TASK run on eta2-CuAl (remark: not checked against measurements) finished: AFS (sum of spin-up and spin-down) = 24.5 Å⁻², Fermi velocity averaged over the Fermi surface = 12.1 ×10⁵ m/s, electronic density of states at the Fermi energy, N(EF) = 0.180 states/(eV atom)
r2SCAN run on amorphous In-Zn oxide (In:Zn = 1:1), Zn atom (bonded to 5 O; 3.58 Å from the defect) at an O vacancy (charge 0; the missing O was bonded to 4 In; nearest metals In at 1.9 Å, In at 2.1 Å, In at 2.2 Å, In at 2.4 Å and Zn at 3.5 Å) (remark: such values missed their lab check; a learned potential made the glass; it may ionize in a larger cell) finished: ⁶⁷Zn C_Q = -11.9 MHz, asymmetry parameter η of the electric field gradient tensor = 0.34
r2SCAN+rVV10 run on amorphous SiOₓ with x = 1.75 (modelled as Si40O70), reaction Si-O + H2O → Si-OH + H-O of one molecule with one Si-O bond, at one 1.64 Å bond picked for a low transition state and for a low product, with the attacked Si bonded to 3 O and 1 Si, and the leaving O to 2 Si at an angle of 139° to the bond, with the molecule beside it, before it reacts (remark: the glass is a bond-switching model) finished: distance of the departing oxygen atom from the attacked silicon atom = 1.64 angstrom, Si–O distance (attacked atom to the molecule's O) = 3.26 angstrom, distance between the attacking molecule's oxygen and the transferring hydrogen = 0.97 angstrom, interatomic distance between the departing O and the migrating H = 3.02 angstrom
LAK on r2SCAN geometries run on amorphous 1:2:1 indium-gallium-zinc oxide, O atom (bonded to 3 Ga at 1.84 to 1.92 Å), pristine structure from quench run 2 (remark: such values missed their lab check; a learned potential made the glass) finished: ¹⁷O quadrupole coupling constant (C_Q) = 3.96 MHz
r2SCAN run on a-In-Ga-Zn-O (In:Ga:Zn = 3:2:1) containing an H_i defect, charge state -1, H forms a hydroxyl on an O with two In neighbours (2.14, 2.20 Å), nearest other O 1.53 Å from H (remark: a learned potential made the glass; this method's wavenumbers just missed their lab check) finished: ω(O-H), harmonic stretch = 2958 cm⁻¹, d(O–H) = 1.001 angstrom, net atomic charge of H from Bader analysis = 0.60 e
r2SCAN+rVV10 run on OSG (SiCOH) with one methyl group per three Si atoms (modeled as Si30C10O55H30), reaction Si-O + HF → Si-F + H-O of one molecule with one Si-O bond, one typical bond, r = 1.61 Å, θ(Si–O–Si) = 132°, nearest neighbors of attacked Si: 4 O, of leaving O: 2 Si (remark: not checked against measurements; the glass is a bond-switching model) finished: relative energy ΔE of the reactant complex (free gas + empty glass = 0) = -0.45 eV
PBEsol run on supported Ag_5 cluster on bare m-HfO2(-111), unreacted on the surface (remark: the same calculation in r2SCAN+rVV10 missed its lab check; the heaped form may be barely stable, or a saddle) finished: energy of the heaped or upright form less the flat-lying form = 0.18 eV
harmonic transition-state theory on optB88-vdW//rev-vdW-DF2 run on surface reaction Al(CH3)I2_ads → Al(CH3)I_ads + I_ads on single-crystal Mo(110) (remark: the same calculation in rev-vdW-DF2 missed its lab check on barriers; a bond is so stretched that an adsorbate may be little more than its pieces; a pose with a barely broken bond is lower; the path may not begin at the reactant's pose) finished: log10 of the rate constant of the forward reaction in s⁻¹ at 200 °C = -19.8, log10 of the rate constant of the forward reaction in s⁻¹ at 300 °C = -14.1, log10 of the rate constant of the forward reaction in s⁻¹ at 400 °C = -10.1
HSE06 run on gallium nitride, V_N–Mg_Ga, charge +1, spin 1/2, about Cs symmetry, nucleus: Ga with 4 N at 1.93 to 2.00 Å, 6.25 Å from the atom with the most spin (remark: this charge is never the stable one) finished: ⁶⁹Ga nuclear quadrupole coupling eQV_zz/h = 14.9 MHz, ηQ = 0.45, Voronoi spin population of the atom = 0.004 electrons, s contribution to the site's PAW-sphere spin magnetisation = 0.001 electrons, site-projected net spin of p character (PAW sphere) = 0.002 electrons, d-orbital spin population in the atom's PAW sphere = 0.001 electrons
PBEsol on rescaled r2SCAN geometries run on dinickel silicide (Pnma, no. 62), free-standing [010] NW (diameter 0.57 nm), modeled as a periodic Ni6Si3 cell of 9 atoms finished: electronic density of states at the Fermi energy, N(EF) = 0.569 states/(eV atom)
PBEsol run on magnesium oxide, Nb_Mg, q = +3 finished: Nb self-force constant (same in all directions) = 31.3 eV/Å²
r2SCAN run on silicon (space group Fd-3m) substitutionally doped with indium to 9.2×10²⁰ atoms/cm³ (1.85 atomic percent), neutral dopants in a periodic supercell, undoped r2SCAN lattice parameters, without SOC (remark: not checked against measurements) finished: Fermi level depth below the valence band maximum (undoped host, rigid-band approximation, same hole concentration) = 0.286 eV, D(EF) for rigid bands of the pure host at matched hole density = 5.1e+21 per eV per cm³
r2SCAN on r2SCAN+rVV10 geometries run on F in place of O at the 180° domain wall on (010) in polar orthorhombic (Pca21) Hf0.5Zr0.5O2, with the tetragonal pattern reversed and the polar layers in register, which is locally Pbca, cations ordered in planes that alternate along c, charge +1, defect at (0.25, 0.75, 0.25) of the non-polar parent's cell, 3-fold O site, one defect per 53 Å² of wall (remark: not checked against measurements; uncorrected for its images' field, which can attract the wall) finished: defect-to-DW binding energy (positive means attraction) = 0.004 eV, absolute value of the defect energy difference between the two domains = 0.001 eV
r2SCAN run on Rh (Fm-3m), He trapped at a vacancy, He next to 12 Rh, including the vacancy's formation, He taken from He gas (remark: not checked against measurements) finished: solution energy without ZPE correction = 3.34 eV, solution energy E_sol including zero-point energy = 3.42 eV
rev-vdW-DF2 run on substitutional defect Fe_Hf in an unsupported 1T-HfS2 sheet one monolayer thick (remark: such values missed their lab check) finished: charge-state transition level (0/-1) referenced to the VBM = 0.94 eV, charge-state transition level (0/-1) under the CBM = 0.28 eV, defect level ε(0/-1) with respect to the vacuum level = -5.58 eV, charge-state transition level (-1/-2) referenced to the VBM = 1.40 eV, charge-state transition level (-1/-2) under the CBM = -0.18 eV, defect level ε(-1/-2) with respect to the vacuum level = -5.12 eV
HISS run on oxygen vacancy near the Al2SiO5/GaN(0001) interface, 5.0 Å into the amorphous Al2SiO5 from interface 1, the Ga face, (0001), of GaN against Al2SiO5, total charge +1, reaction: H in the O vacancy → the vacancy + H on a nearby anion (remark: one path at one site in one model; not checked against measurements) finished: ΔE‡ (forward) = 2.65 eV
PBEsol run on molybdenum diphosphide (Cmc21, no. 36), crystal structure from r2SCAN, cell edges a, c, b in order of increasing length finished: Sharvin conductance per unit area through the (001) plane = 0.193 ×10¹⁵ S/m², Sharvin conductance per unit area through the (100) plane = 0.177 ×10¹⁵ S/m², Sharvin conductance per unit area through the (010) plane = 0.0977 ×10¹⁵ S/m², Sharvin conductance per unit area through the (110) plane = 0.173 ×10¹⁵ S/m², Sharvin conductance per unit area through the (101) plane = 0.178 ×10¹⁵ S/m², Sharvin conductance per unit area through the (011) plane = 0.187 ×10¹⁵ S/m²
r2SCAN+rVV10 run on Ru/Ta(110) (single adatom, 1.5% biaxial compression) finished: shortest distance to an Ta atom at the transition state of the lowest-barrier hop = 2.37 angstrom, height above the topmost atom of the clean surface at the saddle point of the lowest-barrier hop = 1.78 angstrom, net atomic charge from Bader analysis at the saddle of the easiest hop = -0.90 e, magnitude of the adatom's Hirshfeld spin moment at the transition state of the lowest-barrier hop = 0.00 μB
rev-vdW-DF2 run on SiF2I2* -> SiFI2* + F* on PtSi(011) with Si termination, in the b < a < c setting (remark: not checked against measurements) finished: energy of reaction with all species adsorbed separately = -1.32 eV
r2SCAN run on polar orthorhombic (Pca21) Hf0.5Zr0.5O2 with La on 6.25% of the cation sites and compensating vacancies on 1.56% of the O sites, clamped to the polar phase's (001) plane at 0% biaxial strain, in its own lowest orientation, one quasi-random Hf15Zr15La2O63 cell (remark: not checked against measurements) finished: min(apc, bpc, cpc) = 5.078 angstrom, intermediate pseudocubic lattice constant = 5.124 angstrom, longest pseudocubic lattice constant = 5.298 angstrom
r2SCAN run on molybdenum monocarbide (P-6m2, no. 187), interstitial copper (Cu_i) diffusion (remark: not checked against measurements) finished: activation energy for migration within the (001) plane = 2.85 eV, upper bound on the migration barrier for three-dimensional diffusion = 4.89 eV, dissolution energy of Cu at the rate-limiting saddle point (reference: bulk copper) = 8.68 eV
ωB97M-V//r2SCAN+rVV10 run on EtOH adsorbed on fluorinated α-Al2O3(0001), with 15.3 bridging F per nm², non-dissociative adsorption, θ = 0.73 nm⁻² (remark: not checked against measurements) finished: binding energy to the surface (negative if bound) = -0.29 eV
HSE06 on r2SCAN geometries run on amorphous In-Ga oxide (In:Ga = 1:5), O atom (bonded to 1 In and 2 Ga at 1.84 to 2.10 Å) (the higher in coupling of 2 such), defect-free, quenched sample 2 (remark: such values missed their lab check; a learned potential made the glass) finished: ¹⁷O quadrupole coupling constant (C_Q) = 5.63 MHz
r2SCAN+rVV10 run on polar Pca2₁ HfO2 containing Ba on 3.12% of cation sites together with compensating O-site vacancies on 1.56% of O sites, (111)-oriented film, ε = -2% (biaxial), one Hf31BaO63 special quasirandom structure, monodomain, x1 along the long cell axis, x3 along P referenced to fluorite (remark: not checked against measurements) finished: d33,f (clamped film, out-of-plane) = -3.17 pm/V